- TaScO4 (space group No. 60), neutral oxygen vacancy, at the O-rich extreme: r2SCAN energy of formation 6.9 eV
- MgHgTe2 (space group R3m), neutral Hg vacancy, Hg-rich: r2SCAN energy of formation 1.8 eV
- InHf2C MAX phase (space group No. 194), neutral carbon vacancy, at the C-rich extreme: r2SCAN energy of formation 3.9 eV
- InAsTe (space group No. 62), neutral indium vacancy, at the In-rich extreme: r2SCAN+rVV10 energy of formation 2.1 eV
- Ba4Ir2O9 (space group P-62m), neutral O vacancy, O-rich: r2SCAN energy of formation 2.3 eV
- Rh2Sr2Si (space group No. 15), neutral strontium vacancy, at the Sr-rich extreme: r2SCAN energy of formation 2.1 eV
- VCaSiO5 (space group No. 14), neutral silicon vacancy, at the Si-rich extreme: r2SCAN+U energy of formation 7.9 eV
- chalcopyrite AgGaSe2 (space group I-42d), neutral Se vacancy, Se-rich: r2SCAN energy of formation 2.5 eV
- NbMg2N3 (space group No. 14), neutral nitrogen vacancy, at the N-rich extreme: r2SCAN energy of formation 3.3 eV
- CrCuSbO6 (space group No. 102), neutral oxygen vacancy, at the O-rich extreme: r2SCAN+U energy of formation 1.6 eV
- LaHfPt (space group I4/mmm), neutral La vacancy, La-rich: r2SCAN energy of formation 2.3 eV
- columbite-type Ti2ZrO6, neutral oxygen vacancy, at the O-rich extreme: r2SCAN energy of formation 5.7 eV
- In3PdCa2 (space group No. 8), neutral palladium vacancy, at the Pd-rich extreme: r2SCAN energy of formation 1.8 eV
- Fe2Th2Ge2N (space group No. 12), neutral nitrogen vacancy, at the N-rich extreme: r2SCAN energy of formation 3.1 eV
- Mg3ZnSe4 (space group P-43m), neutral Zn vacancy, Zn-rich: r2SCAN energy of formation 4.5 eV
- alpha-MoMnO4, neutral oxygen vacancy, at the O-rich extreme: r2SCAN+U energy of formation 4.2 eV